{"formula": "bare W(110)", "case": "surface W atom (bonded to H and 10 W; level with the adsorbate-free surface's top heavy atom; one of 2 alike) beside reacted SiH4 (split into SiH3 (on W) and H (on W)), coverage 0.88 per nm²", "xc": "r2SCAN+rVV10", "remark": "other products may be lower", "length of the W–H bond [angstrom]": 1.90, "minimum bond distance r_min(W–W) [angstrom]": 2.69, "maximum bond distance r_max(W–W) [angstrom]": 3.16}